Calculated properties

* amorphous SiO2 with 4.1 OH per nm², reaction [C7H5O2]* + MoO2Cl2 → Cl* + [C7H5O2]MoO2Cl at a full inhibitor layer of benzoic acid (bound by PhCOOH + OH* → C7H5O2* + H2O; 3.4 per nm²), 1.45 nm² cell: rev-vdW-DF2//r2SCAN+rVV10 (remark: not checked against measurements; one patch of a glass that a learned potential made; the slab has a lower form) reaction energy from the separated reactants to the separated products 0.61 eV